Simulation summary

1. GaMo4Se4S4 (Cm, no. 8), neutral Mo vacancy (next to 3 Mo, 3 S and 3 Se), 26-atom supercell, referenced to the pure elements: PET-OMat-S (machine-learned potential) E_form 2.6 eV
2. B2NP (P3m1, no. 156): DFT (PBEsol) volume 9 A^3/atom
3. NiPdTe2Se2 (P2/m, no. 10), Pb atom occupying a Pd lattice site, 1/4 substitution: DFT (PBEsol) lattice constant c 6.753 angstrom
4. VScSiGe (Pmc21, no. 26): DFT (PBEsol) a 3.694 angstrom, b-axis length 5.066 angstrom, lattice constant c 6.667 angstrom, density 5.232 g cm⁻³, average nearest-neighbor distance ⟨dNN⟩ 2.518 angstrom, minimum distance between any two atoms 2.465 angstrom
5. pyrite-type CdS2, Sb atom occupying a S lattice site, 1/16 substitution: DFT-LDA (remark: doubtful: it includes the strain energy of another functional's geometry) substitutional energy 1.5 eV
6. (0001)-oriented ilmenite cadmium metastannate surface, slab thickness = 19.7 Å: DFT-LDA ionisation energy 6.7 eV
7. Ga2NAs (Pmn21, no. 31): DFT (PBE) density 5.586 g cm⁻³, average nearest-neighbor distance ⟨dNN⟩ 2.106 angstrom, a 3.585 angstrom, b-axis length 6.438 angstrom, lattice constant c 5.883 angstrom, mean shortest distance from Ga to any other atom 2.021 angstrom
8. LiZnPTeSe3 (P1): rev-vdW-DF2 harmonic mean of the directional hole effective masses 0.613 m_0, excess enthalpy over a mechanical mixture of I-4 LiZnPTe4 and I-4 LiZnPSe4 5.607 meV per atom
9. Cs4Ag3AuO4 (Fmm2): DFT (PBEsol) transverse wave speed cT in a polycrystalline solid 1.251 km s⁻¹, Debye characteristic temperature from elastic data 140.7 K
10. L12 Fe3Pt (Pm-3m): DFT-LDA N(E) within ~0.2 eV of EF 1.423 states/eV per atom, electron spin polarization in an energy window around EF -14.05 %, highest spin magnetic moment among all atomic sites 2.447 μB; vs experiment: ordered moment = 2.7 μB (Cu3Au type, for Fe, 4.2 K, atomically ordered)
11. GaInSSe (P3m1, no. 156): PBE+D3 formation energy -0.6 eV per atom
12. (100)-oriented SnPb4Se5 surface (I4/mmm, no. 139), slab thickness = 8.6 Å: vdW-DF-cx ionisation energy 4.5 eV